tetragonal Hf$_4$MoPd in P4/mmm / r²SCAN / Hf–Mo nearest-neighbor distance 2.84 Å / Hf–Pd nearest-neighbor distance 2.88 Å
monoclinic Na$_4$O$_{12}$Ti$_5$ in C2/m / r²SCAN + spin-orbit coupling / valence-band spin splitting Δ$_v$ 0.00 meV / spin-splitting parameter α of the valence band 0.00 eV Å / CB spin splitting 0.00 meV / conduction-band spin-splitting coefficient α 0.00 eV Å
hexagonal perovskite rubidium nickel chloride / r²SCAN+U shifted to the HSE06 gap / threshold energy for direct absorption of 1 per micrometer 4.55 eV / calculated blueshift of the absorption onset from the bandgap 0.11 eV / threshold energy for direct absorption of 10 per micrometer 5.06 eV / direct contribution to the absorption coefficient at 589 nm 0.00 per μm / limiting efficiency of a 0.5-micrometre-thick solar cell based on the direct absorption spectrum 0.0 %
tetragonal AlPt$_5$Zn$_4$ in P4/mmm / r²SCAN / DOS at E$_F$ 0.21 per eV per atom
monoclinic Mn$_2$S$_8$Zr$_3$ in C2/m / r²SCAN / calculated bandgap energy 0.64 eV
tetragonal AlGaNi$_2$Rh$_4$ in P4/mmm / r²SCAN / resistivity–mean free path product along the worst axis 12.6 ×10⁻¹⁶ Ω m² / transport spin polarization 59 %
orthorhombic GeSc$_2$Zn$_3$ in Fmmm / r²SCAN / ω$_p$ 3.43 eV / √⟨v_F²⟩ 4.12 ×10⁵ m/s / interconnect figure of merit ρλ 18.7 ×10⁻¹⁶ Ω m² / minimum plasma energy ħω_p 3.22 eV / ω$_p$,max 3.76 eV / resistivity–mean free path product along the best axis 16.1 ×10⁻¹⁶ Ω m²
monoclinic BrCLaN$_2$ in P2$_1$/m / r²SCAN / La 5d orbital occupancy per atom 1.3 / occupied La 5d band centre relative to the VBM -2.90 eV / La 4f orbital occupancy per atom 0.2 / occupied La 4f band centre relative to the VBM -1.68 eV / C 2p orbital occupancy per atom 1.9 / occupied C 2p band centre relative to the VBM -4.50 eV
orthorhombic CsFeLuS$_3$ in Cmcm / r²SCAN+rVV10 / total magnetic moment per atom 0.00 Bohr magnetons per atom
tetragonal InRu$_2$Sn in P4/mmm / r²SCAN / ε″ (interband, 3 eV) 13 / ε″ (interband, 5 eV) 6.4
monoclinic C$_{14}$H$_{13}$N$_3$O$_3$S in P2$_1$ / r²SCAN+rVV10 / n-type DOS effective mass 8.3 mₑ / effective density of states in the conduction band at 300 K 6e+20 cm⁻³ / energy distance from the lowest conduction band to the next 0.00 eV / m$_h$* 12 mₑ / hole DOS mass m$_{dh}$ 8.0 mₑ / valence-band effective DOS at 300 K 5.7e+20 cm⁻³
monoclinic Au$_3$La$_6$N in P2$_1$/c / r²SCAN / cell volume per atom 28.9 Å³ per atom
HfTiIn2 in P4/mmm / r²SCAN / Hf 5d orbital occupancy per atom 3.1 / band center ε_5d − E$_F$ of occupied Hf states -1.88 eV / Ti 3d orbital occupancy per atom 2.9 / band center ε_3d − E$_F$ of occupied Ti states -1.44 eV / In 5s orbital occupancy per atom 1.0 / band center ε_5s − E$_F$ of occupied In states -6.40 eV
orthorhombic Fe$_8$RhS$_8$ in Fmmm / r²SCAN / Fe 3d orbital occupancy per atom 6.6 / band center ε_3d − E$_F$ of occupied Fe states -3.48 eV / Rh 4d orbital occupancy per atom 8.1 / band center ε_4d − E$_F$ of occupied Rh states -2.52 eV / S 3p orbital occupancy per atom 4.8 / band center ε_3p − E$_F$ of occupied S states -5.00 eV
Ta2VMn3 in P63/mmc / r²SCAN / N(E$_F$) with SOC 0.87 per eV per atom / cohesive energy E$_c$ including the spin-orbit interaction 5.04 eV/atom
triclinic F$_7$RhTl$_3$ in P1 / r²SCAN+rVV10 / electron effective mass along an axis tilted 6 degrees from [101] 2.8 mₑ / m$_e$* at 7° from the (010) plane normal 19 mₑ / electron effective mass along an axis tilted 15 degrees from [10$\bar{1}$] 42 mₑ
belloite (ClCuHO) / r²SCAN+U+rVV10 / Cl 3p orbital occupancy per atom 5.6 / occupied Cl 3p band centre relative to the VBM -1.74 eV
tetragonal Mo$_5$Si$_2$V in P$\bar{4}$m2 / r²SCAN / reflectivity (450 nm) 58 % / reflectivity (550 nm) 61 % / reflectivity (633 nm) 61 % / reflectivity (650 nm) 61 %
hexagonal arsenic pentafluoride in P6$_3$/mmc / r²SCAN+rVV10 / main component V$_{zz}$ of the EFG tensor at As -3.43 ×10²¹ V/m² / quadrupole asymmetry parameter for arsenic 0.00 / As quadrupolar coupling constant C$_Q$ (absolute value) 25.8 MHz / highest As NQR frequency 12.9 MHz
Co5Si in Cmmm / r²SCAN / second-order elastic constant C$_{11}$ 248 GPa / second-order elastic constant C$_{12}$ 180 GPa / second-order elastic constant C$_{13}$ 117 GPa / second-order elastic constant C$_{22}$ 212 GPa / second-order elastic constant C$_{23}$ 170 GPa / second-order elastic constant C$_{33}$ 254 GPa
tetragonal Pt$_3$SbY in I4mm, antimony-121 Mössbauer spectra / r²SCAN / Sb isomer shift relative to InSb 2.03 mm/s / signed quadrupole coupling constant (QCC) of Sb 5.00 mm/s / main component V$_{zz}$ of the EFG tensor at Sb -11.4 ×10²¹ V/m² / quadrupole asymmetry parameter for antimony 0.00
triclinic Cr$_{13}$V$_2$ in P$\bar{1}$ / r²SCAN / mean Bader atomic volume of vanadium 11.6 Å^3 / mean Bader atomic volume of chromium 13.1 Å^3
Li2Tl3NpSe6 in C2/m / r²SCAN+rVV10 / N(E$_F$) with SOC 0.35 per eV per atom
monoclinic ordered Mg$_{0.5}$Cd$_{0.5}$O in Cm / r²SCAN / second-order elastic constant C$_{11}$ 180 GPa / second-order elastic constant C$_{12}$ 68.2 GPa / second-order elastic constant C$_{13}$ 91.9 GPa / second-order elastic constant C$_{22}$ 166 GPa / second-order elastic constant C$_{23}$ 95.8 GPa / second-order elastic constant C$_{33}$ 164 GPa